Simulation summary

1. 3C-SiC (F-43m), Re(Si) center, q = +1, S = 2/2, without phonon–carrier scattering, n_def = 1×10²⁰ cm⁻³: PBEsol (partly with r2SCAN force constants) + T-matrix and Boltzmann transport (remark: the same calculation in r2SCAN missed its lab check on dopants that give free carriers; the defect's scattering is probably a little low; leaves out scattering by the defect's spin or reorientation) reduction of the lattice thermal conductivity at 300 K 67 %, added thermal resistivity at 300 K 4.3 m K/kW